Calculated properties

Q: What does GGA-PBEsol give for substitutional selenium on the bromine site (Se_Br) in Ba₂H₃Br [P3̄m1] (substitution level 1/9)?
A: The calculated E_LUMO − E_HOMO is 0.000 eV.

Q: What does MACE-MPA-0+D3(BJ) (machine-learned potential) give for substitutional chlorine on the selenium site (Cl_Se) (site 2 of 5) in Cd₃Zn₃Se₅Te [P3m1] (substitution level 1/15) (remark: doubtful)?
A: The substitution energy E_sub is 0.1 eV.

Task: estimate the r²SCAN result for Co substituting for Mn in MnRh2Al [Fm-3m] (1 in 8).
Answer: near-Fermi-level density of states (DOS, window half-width ≈ 0.4 eV) 0.466 states/eV per atom, spin polarization near E_F 50.06 %, net magnetic moment of the simulation cell (spin only) 34.87 μB and largest atomic spin magnetic moment 3.869 μB

Task: estimate the HSE12 result for a Sr₂Bi₂O₂Se₃(010) slab [C2/m] (8.1 Å thick).
Answer: calculated energy gap 2.5 eV

Q: What does HLE17 give for a SrAlSiH(112̄0) slab [P3m1] (4.2 Å thick)?
A: The IP is 4.5 eV.

Task: estimate the HSE result for Zn substituting for Cd in BeCd4Te5 [I-4] (1 in 12) (remark: doubtful: it includes the strain energy of another functional's geometry).
Answer: substitution energy E_sub 0.0 eV

Task: estimate the SCAN+rVV10 result for Ba4N2HBr [R-3m].
Answer: calculated maximum bandgap in the neighbourhood of the Fermi energy 1.321 eV and calculated E_LUMO − E_HOMO 1.321 eV

Q: What does HISS give for a NaCoF₃(001) slab [Pnma] (10.7 Å thick) (remark: not the ground state)?
A: The net spin moment is 0.6 μB per atom.

Q: What does EV93 give for the (100) surface of Rb2SrSnTe4 [I-42m] (13.0 Å film)?
A: The calculated energy gap is 1.6 eV.

Q: What does PET-MAD-S 1.6 (machine-learned potential) give for Fr₃K₂AgSbP [R3m]?
A: The maximum zone-centre vibrational frequency of the computational cell is 290.2 cm⁻¹ and the ΔE_mix vs. R3̄m Fr₃K₂AgSb₂ and R3̄m Fr₃K₂AgP₂ is -0.107 meV/atom.

Task: estimate the HISS result for FrLiZnPo₂ [I4̄m2].
Answer: calculated energy gap 1.5 eV

Task: estimate the r²SCAN result for a CaAgBi(101̄0) slab [P6₃mc] (8.3 Å thick).
Answer: IP 4.3 eV

Q: What does r²SCAN give for a Ba₂GaSnAs(100) slab [P2₁/m] (7.5 Å thick)?
A: The mean NN distance is 2.817 Å, the slab thickness d between the centres of the outermost atoms is 5.396 Å and the shortest interatomic distance is 2.407 Å.

Task: estimate the HSE result for RaCd2P2 [P-3m1].
Answer: CBM effective mass 0.10 m_0

Task: estimate the HSE result for substitutional chlorine on the phosphorus site (Cl_P) in wurtzite boron phosphide (substitution level 1/36).
Answer: substitution energy E_sub 5.6 eV

Q: What does r²SCAN give for LaRh2P2 [Cmme]?
A: The near-Fermi-level density of states (DOS, window half-width ≈ 0.4 eV) is 0.497 states/eV per atom.

Task: estimate the r²SCAN+SOC result for a neutral vacant rhodium site (Va_Rh) (14-fold site) in Ti₃Rh₄Au [R3̄m] (32-atom supercell, referenced to the pure elements) (remark: doubtful: it includes the strain energy of another functional's geometry).
Answer: formation energy 2.1 eV

Q: What does GGA-PBEsol give for a CsCo₂S₂(100) slab [I4/mmm] (7.4 Å thick)?
A: The γ_surf is 0.6 J m⁻².

Task: estimate the PET-OMat-S (machine-learned potential) result for Ti₇Cr₆ [R3̄m].
Answer: K_0 147 GPa

Q: What does r²SCAN give for a neutral vacant titanium site (Va_Ti) in TiTa₂Nb₆ [C2/m] (36-atom supercell, referenced to the pure elements)?
A: The formation energy is 3.0 eV.

Task: estimate the MS0 result for Pb substituting for Ir in Ir2S3 [Pbcn] (1 in 16) (remark: doubtful: it includes the strain energy of another functional's geometry).
Answer: substitution energy E_sub 2.4 eV

Task: estimate the HSE result for substitutional antimony on the selenium site (Sb_Se) in Cd₂SnSe₄ [I4̄2m] (substitution level 1/20).
Answer: calculated maximum bandgap in the neighbourhood of the Fermi energy 1.188 eV, calculated E_LUMO − E_HOMO 1.188 eV, net magnetic moment of the simulation cell (spin only) 1 μB and largest atomic spin magnetic moment 0.404 μB

Task: estimate the r²SCAN result for SrMgZn2Ga2 [C2/m].
Answer: near-Fermi-level density of states (DOS, window half-width ≈ 0.4 eV) 0.365 states/eV per atom

Task: estimate the r²SCAN+D3(BJ) result for substitutional zinc on the copper site (Zn_Cu) in Pt₂CuS₄ [P2/m] (substitution level 1/4).
Answer: substitution energy E_sub -0.3 eV